Calculated properties

[DFT (LDA)] (110)-oriented Cu7Al3 surface (space group C2/m, no. 12), thickness t = 14.3 Å (remark: doubtful: it includes the strain energy of another functional's geometry): γ_surf = 1.93 J m⁻²
[DFT-HSE06] (110)-oriented CoSn4 surface (space group I41/acd, no. 142), thickness t = 8.7 Å (remark: doubtful: it includes the strain energy of another functional's geometry): γ_surf = 0.70 J m⁻²
[DFT-HSE06] CoSi (space group Pnma), (100) surface, 10.6 Å film (remark: doubtful: it includes the strain energy of another functional's geometry): γ_surf = 2.24 J m⁻²
[MACE-MPA-0 (machine-learned potential)] (100)-oriented ZrCoGe surface (space group P4/nmm, no. 129), thickness t = 9.5 Å: γ_surf = 2.07 J m⁻²